Computed values

α-cristobalite SiO2(101) surface with 4.9 single silanol groups per nm², O atom (in C3H11HfO6Ti; bonded to C, Ti and Hf) of the adsorbed product of the step Hf-O-H* + Ti(OMe)4 → Hf-O-Ti(OMe)3* + MeOH (earlier: HfCl4 binds at O-H and loses Cl as HCl, then H2O replaces the grafted group's Cl with OH, releasing HCl (three times)), surface coverage 0.61 nm⁻² | HSE06 ΔSCF on r2SCAN+rVV10 geometries (remark: not checked against measurements; the product may have lower forms) | core-level O 1s binding-energy shift (relative to O bonded to C and Ti in gaseous Ti(OMe)4): 1.21 eV
InGaZnO4 in the amorphous phase, O atom (of a hydroxyl; neighbours Zn at 2.04 Å (which has 4 O), In at 2.10 Å (4 O); H at 0.992 Å; 0.99 Å from the defect) at interstitial H (charge -1; as a hydroxyl; nearest metals Zn at 2.6 Å, Ga at 2.7 Å, In at 2.7 Å, Zn at 2.8 Å and Ga at 2.8 Å) | r2SCAN ΔSCF (remark: a learned potential made the glass; metals trap two of the electrons, and in HSE06 such forms are almost never as stable as charge +1; without the cell's charged background, about 0.2 eV higher per unit of positive charge) | O 1s chemical shift in binding energy, referenced to the average of all O sites in the defect-free film: 0.80 eV
hydroxylated m-HfO2(-111) with terminal and bridging OH coverages of 2.3 and 2.3 nm⁻², O atom (in C5MoO5; bonded to C; O-C 1.15 Å) of the adsorbed product of the step Mo(CO)6 → Mo(CO)5* + CO, surface coverage 0.76 nm⁻² | r2SCAN ΔSCF on r2SCAN+rVV10 geometries (remark: not checked against measurements; the product may have lower forms) | core-level O 1s binding-energy shift (relative to O bonded to C in gaseous hexacarbonylmolybdenum): -2.00 eV | initial-state part of the O 1s shift (relative to O bonded to C in gaseous hexacarbonylmolybdenum): -1.04 eV | final-state (screening) part of the O 1s shift (relative to O bonded to C in gaseous hexacarbonylmolybdenum): -0.96 eV
(2×2)-O/Ru(0001) (0.25 ML, hcp hollow), O atom (bonded to C, and to Ru of the surface) of intact adsorbed acetone, surface coverage 0.99 nm⁻² | r2SCAN ΔSCF on r2SCAN+rVV10 geometries (remark: not checked against measurements) | core-level O 1s binding-energy shift (relative to O bonded to C in gaseous acetone, after adding the adsorbate-free surface's work function): -0.61 eV | initial-state part of the O 1s shift (relative to O bonded to C in gaseous acetone, after adding the adsorbate-free surface's work function): 2.69 eV | final-state (screening) part of the O 1s shift (relative to O bonded to C in gaseous acetone, after adding the adsorbate-free surface's work function): -3.30 eV